[DFT-r2SCAN] Ca4CdO5 in C2/m: mean electron effective mass = 0.47 m_e
[r²SCAN+rVV10] RbAuUSe2S in C2/m: mean electron effective mass = 16.00 m_e
[r²SCAN+U] CsMnPO3F3 in P21: mean electron effective mass = 29.00 m_e
[r²SCAN+rVV10] NbHTeS in R3m: mean electron effective mass = 0.75 m_e
[r²SCAN+rVV10] BaHTe in R3m: mean electron effective mass = 0.57 m_e
[r²SCAN+rVV10] Li3LaY2Te6 in C2/m: mean electron effective mass = 0.43 m_e
[r²SCAN+rVV10] Ba5In4Sb6 in Pmmn: mean electron effective mass = 0.44 m_e
[DFT-r2SCAN] Ti2PdPtSn2 in Pm: mean electron effective mass = 1.30 m_e
[DFT-r2SCAN] Ag3CuF6 in R-3: mean electron effective mass = 19.00 m_e
[r²SCAN+rVV10] Bi2MgSe4 in R-3m: mean electron effective mass = 0.21 m_e
[DFT-r2SCAN] NaVTeO6 in P-31c: mean electron effective mass = 1.20 m_e
[r²SCAN+U] Na6MnCl8 in Fm-3m: mean electron effective mass = 19.00 m_e
[r²SCAN+rVV10] RbTl(SeH)2 in I4/m: mean electron effective mass = 0.26 m_e
[r²SCAN+rVV10] C13H14Cl2N4OZn in P2/c: mean electron effective mass = 4.60 m_e
[r²SCAN+U+rVV10] Rb2PbNiBr6 in Fm-3m: mean electron effective mass = 2.00 m_e
[DFT-r2SCAN] Ag3AuIn3O8 in P-1: mean electron effective mass = 3.10 m_e
[r²SCAN+rVV10] Cs3Ce2AcS6 in C2/m: mean electron effective mass = 0.67 m_e
[r²SCAN+U] VO in Pmmn: mean electron effective mass = 0.74 m_e
[r²SCAN+U] Ra2CeTaO6 in C2/m: mean electron effective mass = 0.74 m_e
[r²SCAN+rVV10] Cs2Bi2ZnS5 in Pnma: mean electron effective mass = 0.52 m_e
[DFT-r2SCAN] BaPdO2 in Cmcm: mean electron effective mass = 1.30 m_e
[DFT-r2SCAN] RbKPbF6 in P-31c: mean electron effective mass = 1.30 m_e
[r²SCAN+rVV10] Sn2TeAt2 in R-3m: mean electron effective mass = 0.20 m_e
[r²SCAN+rVV10] Rb8HBr3Cl4 in R-3m: mean electron effective mass = 0.64 m_e
[DFT-r2SCAN] K3Li2PbF9 in P-3m1: mean electron effective mass = 1.30 m_e
[r²SCAN+rVV10] LiHgSCl in R3m: mean electron effective mass = 0.12 m_e
[r²SCAN+rVV10] Sn6GeF16 in C2/c: mean electron effective mass = 1.30 m_e
[r²SCAN+U] SrNi2TeO6 in R3: mean electron effective mass = 0.46 m_e
[r²SCAN+rVV10] InAlF6 in C2/m: mean electron effective mass = 0.60 m_e
[DFT-r2SCAN] RhAsS in P213: mean electron effective mass = 1.40 m_e
[r²SCAN+U] CoCrV4O12 in P1: mean electron effective mass = 8.10 m_e
[r²SCAN+rVV10] Sr2SiSe4 in P21/m: mean electron effective mass = 0.75 m_e